Computed values

With binary-encounter-Bethe (BEB) theory on G0W0 levels//ωB97X-D3(BJ), we obtain for gaseous MeCN (name: acetonitrile) (remark: not checked against measurements) a total electron ionization cross section at 200 eV of 4.95 Å², a total electron ionization cross section at 500 eV of 2.96 Å² and a total electron ionization cross section at 1000 eV of 1.81 Å².
Calculations on gaseous SiH2FCl (name: chlorofluorosilane) with binary-encounter-Bethe (BEB) theory on G0W0 levels//ωB97X-D3(BJ) (remark: not checked against measurements) yield a total electron ionization cross section at 200 eV of 6.09 Å², a total electron ionization cross section at 500 eV of 3.63 Å² and a total electron ionization cross section at 1000 eV of 2.21 Å².
Calculations on gaseous RuF3Cl (name: chlorotrifluororuthenium) with binary-encounter-Bethe (BEB) theory on G0W0 levels//ωB97X-D3(BJ) (remark: not checked against measurements; a ground state's spin is unsure) yield a total electron ionization cross section at 200 eV of 9.86 Å², a total electron ionization cross section at 500 eV of 6.30 Å² and a total electron ionization cross section at 1000 eV of 3.95 Å².